Hf8P9Se7 (space group P4mm, No. 99) / r2SCAN+rVV10 / formation energy per atom -1.18 eV atom⁻¹